First-principles data

Compound, Space group, System, Method, Remark, Result
black orthorhombic CsPbI3, -, -, r²SCAN, -, CBM effective mass 0.57 m_0
Cu2MnZrS4, Fmm2, "Ga_Mn center, on 1 of 4 sublattice sites", PBEsol+DMFT, -, highest long-lived on-site d-electron moment in the paramagnetic (PM) phase 4.652 Bohr magnetons; maximum short-time (τ = 0) d-shell moment 4.691 Bohr magnetons
Ag2Te2Se, C2/m, "(100) facet, 10.4 Å thick", vdW-DF2, -, vacuum work function 5.19 eV
BiSb2Te4, R-3m, -, rVV10, -, V/N 34.6 Å³ per atom
Co3NiAl4, P4/mmm, "Vac_Al[0] center (next to 8 Co), periodic cell with 32 atoms", OFR2, doubtful, total magnetization of the cell 0.963 Bohr magnetons
Zr5N5O2, C2/m, "Vac_Zr[0] center (next to 5 N and 1 O), periodic cell with 36 atoms", r2SCAN+SOC, "doubtful: the average over energy may be far from the value at the Fermi level itself, and can even change the other way", mean density of states in a window of roughly ±0.4 eV centred on EF 0.085 states/eV per atom
Mg5Rh6Bi, -, "slab cut parallel to the (010) plane, around 13 Å thick, {110} surface in the parent cubic setting", HSE, -, calculated band gap 0.00 eV
Sc2Mn2Fe3CoC2, Fmmm, -, HSE, -, mean density of states in a window of roughly ±0.4 eV centred on EF 0.321 states/eV per atom; spin polarisation of the electronic states near the Fermi level -9.67 %; maximum spin magnetic moment on a single atom 3.136 Bohr magnetons
ScAgV2O7, C2, "W_V center, on 1 of 6 sublattice sites", GGA-PBEsol, -, total magnetization of the cell 1 Bohr magnetons; maximum spin magnetic moment on a single atom 0.244 Bohr magnetons
B2 IrAl, -, "W_Ir center, on 1 of 16 sublattice sites", r²SCAN, -, lattice parameter a 3.000 Å; mean dopant–neighbour distance over the 8 closest atoms 2.584 Å; ΔV/V (per-atom volumes) 0.623 %
RhCoCuAl3, Amm2, "(010) facet, 10.4 Å thick", r²SCAN, -, mean density of states in a window of roughly ±0.2 eV centred on EF 0.496 states/eV per atom
TiTa3Nb2C3, P3m1, "neutral C vacancy (site 1 of 3), 36-atom cell", MS-PBEl, -, mean density of states in a window of roughly ±0.4 eV centred on EF 0.593 states/eV per atom
MgHgZnS3, P3m1, "Mg_i[0] center, periodic cell with 48 atoms", GGA-PBEsol, -, calculated highest occupied to lowest unoccupied eigenvalue gap 0.064 eV
Co7Ni2, P-31m, -, PET-OMat-S (machine-learned potential), -, bulk modulus B0 167 GPa
Ta4Nb5, I4/mmm, "(100) facet, 19.7 Å thick", GGA-PBEsol, -, vacuum work function 3.74 eV
SrPb2SnTe4, P4/mmm, "Vac_Sr[0] center, pure-element reservoirs, 32-atom supercell", GGA-PBEsol, -, defect formation energy 4.70 eV
Co2Pd3Si10, Immm, -, WC, doubtful: it includes the strain energy of another functional's geometry, formation enthalpy -0.38 eV/atom
AuAlS2, P2/c, "neutral Al-on-Au antisite, 32-atom cell, from the pure elements", HSE, doubtful: it includes the strain energy of another functional's geometry, defect formation energy 0.70 eV
Ti4Fe5Ga, P4/mmm, "(110) facet, 4.1 Å thick", r²SCAN, doubtful, mean density of states in a window of roughly ±0.2 eV centred on EF 0.835 states/eV per atom; spin polarisation of the electronic states near the Fermi level -37.65 %; maximum spin magnetic moment on a single atom 2.489 Bohr magnetons
PtNb2S4Se2, C2/m, -, rVV10, -, mean density of states in a window of roughly ±0.4 eV centred on EF 0.184 states/eV per atom; shear modulus (VRH average) 22.06 GPa; E_Hill 56.77 GPa; Poisson's ratio (Voigt–Reuss–Hill average) 0.287
Cs2PtF6, P-3m1, "(11-20) facet, 9.3 Å thick", HSE, -, calculated band gap 4.45 eV
Ga3AlAs3Sb, R3m, -, GGA-PBEsol, -, formation enthalpy -0.26 eV/atom
LaYRu4, F-43m, "Co_Ru center, on 1 of 16 sublattice sites", PET-OMat-S (machine-learned potential), -, substitution energy E_sub -0.03 eV
HgZn2SSe2, I-4m2, "(100) facet, 8.0 Å thick", r²SCAN, -, IP 5.58 eV